| Formula | Symmetry | Case | Theory | Remark | Result | experiment |
|---|---|---|---|---|---|---|
| Ge2 O8 Ti1 Zr1 | Immm | at 10 GPa | DFT (r2SCAN) | - | volume per atom 10.1 Å³/atom | - |
| alpha-PbO | - | -1.5% uniaxial strain along [001] | rev-vdW-DF2 | - | softest optical mode frequency at q = 0 (negative if unstable) 82.42 1/cm; Tr(κL)/3 at room temperature 6.784 W m-1 K-1; in-plane (⊥ c) lattice thermal conductivity at room temperature 9.412 W m-1 K-1; κL along the c axis at room temperature 1.526 W m-1 K-1; directionally averaged lattice thermal conductivity at room temperature without isotope scattering 6.791 W m-1 K-1 | unstrained PbO (phase not stated): thermal conductivity = 2.77 W/(m K) (ceramic, 311 K, bulk density 7.98 g/cm3, not fully dense), thermal conductivity = 2.8 W/(m K) (298 K), thermal conductivity = 2.77 W/(m K) (ceramic, 310.9 K, bulk density 7.98 g/cm3) |
| Ba1 O6 Pt2 Zn1 | Amm2 | - | DFT-LDA | - | harmonic average of the effective mass of holes over crystal directions 3.200 mₑ | - |
| SnSb4Te7 | P-3m1 | - | OFR2 | doubtful: the gap is so narrow that the bands may be inverted | harmonic average of the effective mass of holes over crystal directions 0.081 mₑ | - |
| Au3 Cu1 Mg2 Y2 | I4mm | - | hybrid DFT (HSE06) | without LO-TO splitting | highest-frequency Γ mode without LO–TO splitting 234 1/cm | - |
| C5 Ge1 Si4 | Cm | - | HISS+SOC | - | theoretical Eg 0.00 eV | - |
| Al5 As1 Sb4 | Imm2 | - | hybrid DFT (HSE06) | - | theoretical Eg 1.59 eV | - |
| Bi2 K2 Mg1 Sr1 | P-4m2 | - | AM05 | - | heat of formation -0.53 eV atom⁻¹ | - |
| γ′-Ni3Al | Pm-3m | -1% uniaxial strain along [001] | vdW-DF2 | without LO-TO splitting | highest-frequency Γ mode without LO–TO splitting 289 1/cm | - |
| Al3 Nb1 Ni1 W1 | R3m | - | DFT (r2SCAN) | - | highest zone-center phonon frequency of the computed cell 575.0 1/cm; formation energy referenced to the R-3m phases of W2NiAl3 and Nb2NiAl3 -26.62 meV/atom | - |
| O4 Sn1 Zr1 | I4_1md | - | DFT-LDA | - | heat of formation -2.89 eV atom⁻¹ | - |
| H6 K2 O6 Pb1 | R-3 | - | DFT-LDA | - | relative permittivity εr (electronic contribution, averaged over directions) 3.068; mean long-wavelength refractive index 1.752; extraordinary minus ordinary refractive index 0.047 | - |
| TiNbGeC | P-6m2 | - | LDA (VWN) | - | N(E) within ~0.2 eV of EF 0.603 states/eV per atom | - |
| O4 S1 Sb4 Te1 | Cmmm | - | SevenNet-0 (machine-learned potential) | - | volume per atom 17.8 Å³/atom | - |
| Ga1 Hf1 Ir2 | I4/mmm | - | r²SCAN+D3(BJ) | - | theoretical Eg 0.00 eV | - |
| CoPtSi4 | P4/mmm | at 3 GPa | BEEF-vdW | - | N(E) within ~0.2 eV of EF 0.216 states/eV per atom | - |